We ran GGA-PBEsol on a neutral O vacancy (site 5 of 5) in K2TaNbO6 (Pm) (30-atom cell) and found that its maximum atomic displacement in the host lattice is 0.293 Å. When the point defect V(Sb)[0] (next to 1 Al, 2 Ga and 1 In) in AlGaIn2Sb4 (P1, No. 1) (32-atom cell, from the pure elements) is calculated with AM05 (remark: doubtful: it includes the strain energy of another functional's geometry), the formation energy E_f is 2.80 eV. When Ba substituting for K in KO3Cl phase II (R3m) (1 in 7) is calculated with r2SCAN meta-GGA (remark: doubtful), the net spin magnetic moment per cell is 1 Bohr magnetons. When ZrO2 (100) (P42/nmc, No. 137) (16.3 Å film) is calculated with revTPSS, the E_vac − E_VBM is 5.64 eV. When WC-type TaC (11-20) (7.6 Å film) is calculated with DFT-LDA (remark: doubtful), the density of electronic states g(E) within roughly 0.2 eV on either side of the Fermi level is 0.365 states/eV per atom. We ran GGA-PBEsol on Cu3Co (110) (P4/mmm, No. 123) (7.0 Å film) and found that its computed energy band gap is 0.00 eV. When the point defect V(Te)[0] (next to 3 Ge and 3 Te) in GeSb2Te4 (R-3m, No. 166) (28-atom cell, from the pure elements) is calculated with MACE-MPA-0 (machine-learned potential), the formation energy E_f is 0.25 eV. When the point defect In(Cd) in PtCdF6 (R-3, No. 148) (1 in 4) is calculated with r2SCAN meta-GGA (remark: doubtful), the net spin magnetic moment per cell is 0.993 Bohr magnetons.